First-principles data

* spinel CoRh2O4: GGA-PBE a 8.563 Å, ρ_calc 6.954 g/cc, mean distance to the closest neighbouring atom 2.006 Å, minimum distance from Co to its nearest neighbors 1.980 Å, distance from cobalt to the furthest atom in its first coordination sphere 1.980 Å [measured: a = 8.495 Å (spinel)]
* LiLuMn3O8 in P3m1: PBE+U maximum site-projected spin moment 3.120 μB